At the PBE+D3(BJ) level, hexagonal InSe (P63/mmc) shows a calculated density of 6.428 g cm⁻³, an average nearest-neighbor distance ⟨dNN⟩ of 2.933 Å, a lattice constant a of 3.992 Å, a c-axis lattice parameter of 7.253 Å and a minimum distance from In to any other atom of 2.933 Å. Experimentally, InSe (rhombohedral, R3m) has a density of 5.59 g/cm³.